Q: What does r2SCAN+rVV10 give for Au3Sr2Zn (Pmm2, no. 25)?
A: The volume is 24.7 Å³/atom.

Q: What does an independent-particle absorption spectrum (r2SCAN, shifted to HSE06's gap) give for BeK2Na2P2 (R-3m, no. 166) (gap: HSE06, wavelength: 589, thickness: 500)?
A: The calculated height of the onset of absorption above the band gap is 0.68 eV, the spread of the onset of absorption between polarisations is 0.62 eV, the absorption coefficient at 589 nm is 0.14 per μm and the limiting solar efficiency of a film 500 nm thick is 12.0 %.

Task: estimate the HSE result for S6Sc2SrZr (P-31m, no. 162).
Answer: calculated least direct gap 2.77 eV

Q: What does r²SCAN give for C8Cl5Mg4Na13O24 (F23, no. 196)?
A: The volume is 12.8 Å³/atom.

Q: What does r²SCAN give for F3IRa2 (P-3m1, no. 164)?
A: The density is 6.81 g/cm³, the energy above competing phases is 19 meV/atom and the cohesive energy is 4.72 eV/atom.

Task: estimate the r²SCAN result for CaPd2Si2 (I4/mmm, no. 139).
Answer: width of the clear window above the lowest plasmon 0.00 eV, width of the hyperbolic range of photon energy 0.00 eV, lightness L* 81 and least plasma energy over polarisations 5.19 eV

Task: estimate the r2SCAN+D4 result for Mo2Ti (I4/mmm, no. 139).
Answer: volume 15.6 Å³/atom

Task: estimate the r2SCAN, averaged at 300 K result for Bi2O6TiZn (I4mm, no. 107).
Answer: mean hole mass 2.05 mₑ

Task: estimate the r²SCAN result for BeGeTh (P-6m2, no. 187).
Answer: phonon-limited resistivity at 300 K along the best direction in r2SCAN 15.07 μΩ cm, ratio of the highest to the lowest resistivity by direction in r2SCAN 1.32, phonon-limited resistivity at 77 K by Ziman's formula in r2SCAN 2.20 μΩ cm, rise of the phonon-limited resistivity with temperature at 300 K in r2SCAN 0.388 % per K, Drude lifetime of the electrons at 300 K in r2SCAN 39.2 fs and plasma energy in r2SCAN 2.76 eV

Task: estimate the HSE result for ordered GaSb0.2P0.8 (Imm2, no. 44).
Answer: formation energy -0.43 eV/atom

Q: What does r²SCAN give for In3Li2 (P4/mmm, no. 123)?
A: The density is 5.72 g/cm³, the energy above competing phases is 62 meV/atom, the cohesive energy is 2.33 eV/atom and the states at Fermi level is 0.32 per eV per atom.

Task: estimate the HSE result for Tl2PoO3 (Pnma).
Answer: calculated least direct gap 2.47 eV and calculated band gap with spin-orbit coupling 2.09 eV

Task: estimate the PBEsol, harmonic result for LuPtSn (Pnma, no. 62) (element: Sn).
Answer: lowest optical phonon at Γ (negative if imaginary) by PBEsol 47 cm⁻¹, highest phonon at Γ without the LO shift by PBEsol 200 cm⁻¹, lowest phonon among the waves that double the cell (negative if imaginary) by PBEsol 33 cm⁻¹, most imaginary phonon (negative, or 0 if there is none) by PBEsol 0 cm⁻¹, top of the phonon spectrum by PBEsol 201 cm⁻¹ and mean phonon frequency by PBEsol 110 cm⁻¹

Task: estimate the r²SCAN result for F4FeITl2 (P4/mmm, no. 123).
Answer: density-of-states mass of the electrons 23.45 mₑ, electron mass in the lightest direction 36.3 mₑ, electrons' distance to the next band at their edge 0.21 eV, density-of-states mass of the holes 3.07 mₑ, hole mass in the lightest direction 0.41 mₑ and holes' distance to the next band at their edge 0.00 eV

Q: What does r2SCAN, for the best-conducting or the mean polarisation give for CdMg2Sr (Cmcm, no. 63)?
A: The energy of the lowest plasmon for the best-conducting or the mean polarisation is 8.89 eV.

Q: What does r2SCAN+rVV10 give for BaHINa (P4/nmm, no. 129)?
A: The formation energy is -1.01 eV/atom.

Task: estimate the r²SCAN result for OSTh (P4/nmm, no. 129).
Answer: density-of-states mass of the electrons 0.55 mₑ, electron mass in the lightest direction 0.42 mₑ, electron mass in the heaviest direction 1.00 mₑ, electrons' distance to the next band at their edge 1.36 eV, density-of-states mass of the holes 1.38 mₑ and hole mass in the lightest direction 0.80 mₑ

Q: What does r2SCAN+rVV10 give for GaI3Mg2Te2 (P3m1, no. 156)?
A: The calculated band gap is 0.96 eV.

Task: estimate the r2SCAN+rVV10 result for Lu5N5Zn2 (I4/mmm, no. 139).
Answer: share of sunlight that a flat surface absorbs 60 %, plasmonic quality −ε1/ε2 at 633 nm 0.00, reflectance at 633 nm 26 % and contrast of the reflectance between polarisations at 633 nm 0 points

Q: What does r²SCAN give for AlCuNiPt (P4/nmm, no. 129)?
A: The resistivity at 300 K is 5.8 μΩ cm.

Task: estimate the PBE0 result for rutile F2Mg (P42/mnm, no. 136).
Answer: formation energy -3.70 eV/atom
As measured, F2Mg (P42/mnm) has a formation enthalpy of -263.8 kcal/mol (298 K).

Q: What does r²SCAN give for anatase (O2Ti)?
A: The electron effective mass is 0.66 m_e.
Measurements on it find an electron mass of 1 m_e (anatase, smallest effective mass, slightly oxygen-deficient).

Task: estimate the r²SCAN result for BaBi2K4 (R3m, no. 160).
Answer: energy above competing phases 31 meV/atom

Task: estimate the r²SCAN result for B2Ru2Sr (I4/mmm, no. 139).
Answer: volume 16.8 Å³/atom